Computed values

Task: estimate the optB88-vdW//r2SCAN+rVV10 result for bis(cyclopentadienyl)ruthenium adsorbed on a full inhibitor layer of bis(dimethylamino)dimethylsilane (bound by SiMe2(NMe2)2 → SiC6H17N2* + ½ H2; 1.9 per nm²), less one molecule per cell, on clean (0001) surface of ruthenium (in-plane cell area 1.57 nm²) (remark: not checked against measurements; it binds more strongly between the inhibitors).
Answer: molecular E_ads, negative for exothermic adsorption -1.16 eV

Task: estimate the rev-vdW-DF2//r2SCAN+rVV10 result for 3-hexyne adsorbed on hydroxylated monoclinic ZrO2(-111) with 4.5 bridging OH nm⁻² (in-plane cell area 1.33 nm²) (remark: not checked against measurements).
Answer: molecular E_ads, negative for exothermic adsorption -0.67 eV

Q: What does HSE06-D3(BJ)//r2SCAN+rVV10 give for tricarbonyl(trimethylenemethane)ruthenium adsorbed on Cu2O(100) with a bridging OH density of 5.6 nm⁻², as a model of the native oxide on Cu (in-plane cell area 1.43 nm²) (remark: not checked against measurements)?
A: The molecular E_ads, negative for exothermic adsorption is -0.81 eV.

Q: What does HSE06-D3(BJ)//r2SCAN+rVV10 give for (1-ethyl-1,4-cyclohexadiene)(ethylbenzene)ruthenium adsorbed on a full inhibitor layer of acetic acid (bound by AcOH + NH2* → C2H3O2* + NH3; 4.3 per nm²), less one molecule per cell, on amorphous Si3N4 with 4.3 NH2 and 4.3 NH per nm² (1.16 nm² cell) (remark: not checked against measurements; crowded by its periodic images; one patch of a glass that a learned potential made; the slab has a lower form)?
A: The molecular E_ads, negative for exothermic adsorption is -1.01 eV.

Task: estimate the r2SCAN+rVV10 result for H2 adsorbed on a-Al2O3 with chemisorbed Mo(NMe2)3 (OH: 7.2 nm⁻², bound through O, formed from Mo(NMe2)4 + O-H* with HNMe2 released) (in-plane cell area 1.11 nm²) (remark: not checked against measurements; a structure isn't fully relaxed; its electronic state is in doubt; one patch of a glass that a learned potential made; the precursor's own reaction is doubtful; the slab has a lower form).
Answer: molecular E_ads, negative for exothermic adsorption -0.07 eV

Task: estimate the optB88-vdW//r2SCAN+rVV10 result for tetrakis(dimethylamido)hafnium adsorbed on a full inhibitor layer of benzaldehyde (bound by benzaldehyde → C7H5O* + ½ H2; 2.0 per nm²), less one molecule per cell, on clean (110) surface of tungsten (in-plane cell area 1.48 nm²) (remark: not checked against measurements).
Answer: molecular E_ads, negative for exothermic adsorption -1.93 eV

Task: estimate the r2SCAN+rVV10 result for MoF6 adsorbed on a full inhibitor layer of butylphosphonic acid (bound by BuPO3H2 → PC4H10O3* + ½ H2; 5.6 per nm²) on pristine TiN(100) (in-plane cell area 1.78 nm²) (remark: not checked against measurements; the adsorbed precursor is ionized, so this holds only at about one per cell).
Answer: molecular E_ads, negative for exothermic adsorption -1.21 eV

Task: estimate the rev-vdW-DF2//r2SCAN+rVV10 result for MoO2Cl2 adsorbed on a full inhibitor layer of 1,2,4-triazole (bound by triazole → C2H3N3*; 2.6 per nm²), less one molecule per cell, on clean (110) surface of molybdenum (in-plane cell area 1.54 nm²) (remark: not checked against measurements).
Answer: molecular E_ads, negative for exothermic adsorption -4.64 eV

Task: estimate the HSE06-D3(BJ)//r2SCAN+rVV10 result for H2O adsorbed on a full inhibitor layer of trichloro(propyl)silane (bound by Si(nPr)Cl3 + H* → SiC3H7Cl2* + HCl; 2.5 per nm²) on non-crystalline HfO2 with 6.7 surface OH groups per square nanometer (in-plane cell area 1.19 nm²) (remark: r2SCAN+rVV10 missed its lab check on layers' densities and losses; one patch of a glass that a learned potential made).
Answer: molecular E_ads, negative for exothermic adsorption -0.70 eV

Task: estimate the optB88-vdW//r2SCAN+rVV10 result for GeH4 adsorbed on clean p(2×2)-reconstructed Si0.5Ge0.5(100) surface with asymmetric dimers (in-plane cell area 1.22 nm²) (remark: not checked against measurements; one random arrangement of the alloy).
Answer: molecular E_ads, negative for exothermic adsorption -0.43 eV

Q: What does ωB97M-V//r2SCAN+rVV10 give for (cyclopentadienyl)trimethoxohafnium adsorbed on non-crystalline Ta2O5 with 4.7 surface OH groups per square nanometer (in-plane cell area 1.27 nm²) (remark: not checked against measurements; includes a rearrangement of the surface; one patch of a glass that a learned potential made; the slab has a lower form)?
A: The molecular E_ads, negative for exothermic adsorption is -2.50 eV.

Q: What does rev-vdW-DF2//r2SCAN+rVV10 give for tricarbonyl(cycloheptatriene)molybdenum adsorbed on a full inhibitor layer of butylphosphonic acid (bound by BuPO3H2 + OH* → PC4H10O3* + H2O; 3.4 per nm²) on non-crystalline SiO2 with 4.1 surface OH groups per square nanometer (in-plane cell area 1.45 nm²) (remark: not checked against measurements; one patch of a glass that a learned potential made; the slab has a lower form)?
A: The molecular E_ads, negative for exothermic adsorption is -0.68 eV.

Q: What does r2SCAN+rVV10 give for (benzene)(1,3-cyclohexadiene)ruthenium adsorbed on a-WO3 with 4.1 OH/nm² (W native oxide model) (in-plane cell area 1.46 nm²) (remark: not checked against measurements; one patch of a glass that a learned potential made)?
A: The molecular E_ads, negative for exothermic adsorption is -0.99 eV.

Task: estimate the r2SCAN+rVV10 result for butanethiol adsorbed on clean (100) surface of copper (in-plane cell area 1.01 nm²).
Answer: molecular E_ads, negative for exothermic adsorption -1.25 eV

Q: What does HSE06-D3(BJ)//r2SCAN+rVV10 give for Si3H8 adsorbed on clean p(2×2)-reconstructed Si(100) surface with asymmetric dimers (in-plane cell area 1.18 nm²) (remark: not checked against measurements)?
A: The molecular E_ads, negative for exothermic adsorption is -1.05 eV.

Q: What does HSE06-D3(BJ)//r2SCAN+rVV10 give for tricarbonyl(trimethylenemethane)ruthenium adsorbed on a full inhibitor layer of 3-hexyne (bound by hexyne + H* → C6H11*; 2.7 per nm²) on non-crystalline TiO2 with 4.1 surface OH groups per square nanometer (in-plane cell area 1.46 nm²) (remark: not checked against measurements; one patch of a glass that a learned potential made)?
A: The molecular E_ads, negative for exothermic adsorption is -0.51 eV.

Task: estimate the optB88-vdW//r2SCAN+rVV10 result for bis(dimethylamino)dimethylsilane adsorbed on amorphous MoO3 with 4.1 OH per nm² (a model of molybdenum's native oxide) (1.46 nm² cell) (remark: not checked against measurements; an electron probably moves on adsorption; one patch of a glass that a learned potential made; the adsorbed molecule is an ion).
Answer: molecular E_ads, negative for exothermic adsorption -1.32 eV

Q: What does HSE06-D3(BJ)//r2SCAN+rVV10 give for MoO2Cl2 adsorbed on wurtzite CoO(0001) with 5.7 bridging OH per nm² (a model of cobalt's native oxide) (1.40 nm² cell) (remark: not checked against measurements; includes a rearrangement of the surface)?
A: The molecular E_ads, negative for exothermic adsorption is -3.09 eV.